ZrTa5C6 [P-3m1], +1% uniaxial strain along [11-20] / r2SCAN / unit cell dimension a: 3.184 Å / lattice parameter c: 15.56 Å / crystal density: 12.91 g/cc / mean nearest-neighbor separation: 2.235 Å / shortest center-to-vertex distance in the C coordination polyhedron: 2.219 Å / longest C bond length in the first coordination shell: 2.327 Å
Sn2CO6 [C2] / PBEsol (remark: doubtful) / hole effective mass (harmonic mean over directions): 4.164 m0 / Poisson's ratio (Hill): 0.299
Ir3Ag2Pt [P4mm] / PET-OMat-S (machine-learned potential) (remark: without LO-TO splitting) / top zone-centre optical mode: 193 cm-1
Ta2O5 [Cmmm] / PBEsol / unit cell dimension a: 3.845 Å / unit-cell parameter b: 13.02 Å / lattice parameter c: 3.865 Å / crystal density: 7.585 g/cc / mean nearest-neighbor separation: 1.936 Å / shortest center-to-vertex distance in the Ta coordination polyhedron: 1.903 Å [expt.: Ta2O5 (tantite): density 8.45 g/cm³ (calculated from X-ray cell)]
InB2N2P [Amm2] / r2SCAN+rVV10 (remark: doubtful) / hole effective mass (harmonic mean over directions): 0.474 m0
MoTaSe4, 2D slab / PBE / work function: 5.5 eV
ZrBeCTe [R3m] / PBEsol (remark: doubtful: it includes the strain energy of another functional's geometry) / heat of formation: 0.3 eV/atom
PbMgO2, 2D slab, +1% in-plane biaxial strain / PBEsol / E_strained − E_unstrained: 2.060 meV per atom / average in-plane stress (tensile positive): 2.873 N/m
NiHfSi2 [Pmma], at a pressure of 3 GPa / optB88-vdW / density of electronic states g(E) within roughly 0.2 eV on either side of the Fermi level: 0.438 states/eV per atom
YInBN3 [I4mm] / PET-OMat-S (machine-learned potential) / minimum optical phonon frequency ω_min at the Γ point (imaginary modes negative): -344.5 cm-1
Pd6GeSi2 [P-62m], +2% isotropic strain within the (0001) plane / r2SCAN / calculated band gap: 0.0 eV
TaCuIrCo [Pmmm] / PET-OMat-S (machine-learned potential) / mean atomic volume: 14 Å3/atom
wurtzite BP [P63mc] / GFN1-xTB (tight binding) / modulus of rigidity (Hill average): 137.0 GPa / aggregate Young's modulus Y (VRH): 321.0 GPa / elastic stiffness constant C11: 360.8 GPa / elastic stiffness constant C12: 76.54 GPa / elastic stiffness constant C13: 43.20 GPa / elastic stiffness constant C33: 417.6 GPa [expt.: BP (F-43m): shear modulus 136 GPa, Young's modulus 324 GPa]
Sc2InBN4 [Cm], -1.5% isotropic strain within the (010) plane / r2SCAN / hole effective mass (harmonic mean over directions): 1.275 m0
V3HfSi8 [Amm2], uniaxial strain ∥ [001]: +1.5%, transverse dimensions constant / PET-OMat-S (machine-learned potential) / E_strained − E_unstrained: 1.918 meV per atom / uniaxial normal stress (compression negative): 2.897 GPa
Ta3Hf [Cmmm], uniaxial strain ∥ [001]: +3%, transverse dimensions constant / LAK / density of electronic states g(E) within roughly 0.2 eV on either side of the Fermi level: 1.387 states/eV per atom
AlInScN3 [Cm] / PET-OMAD-S (machine-learned potential) / modulus of rigidity (Hill average): 55.35 GPa / aggregate Young's modulus Y (VRH): 148.1 GPa
TiGe [F-43m] / PET-OMAD-S (machine-learned potential) (remark: doubtful: the cell is unstable against strain in DFT) / elastic stiffness constant C11: 54.08 GPa / elastic stiffness constant C12: 66.87 GPa / elastic stiffness constant C44: -14.42 GPa
In3AlP4 [P-43m], uniaxially strained by -1% along [110] / PET-OMat-S (machine-learned potential) / mean atomic volume: 25 Å3/atom
inverse Heusler Mn2CoSi [F-43m] / PBE / heat of formation: -0.4 eV/atom
NiPdPtCo [Cmmm] / PET-OMat-S (machine-learned potential) / mean atomic volume: 13 Å3/atom
ZrTaN2 [P3m1], at a pressure of 6 GPa / LDA / density of electronic states g(E) within roughly 0.2 eV on either side of the Fermi level: 0.693 states/eV per atom / average electron speed at the Fermi level: 3.030 10⁵ m/s
NbZrSrKO6 [F-43m] / MACE-MPA-0 (machine-learned potential) / mean atomic volume: 14 Å3/atom
Bi2FeAlO6 [R3] / LDA (remark: not the ground state) / calculated band gap: 0.6 eV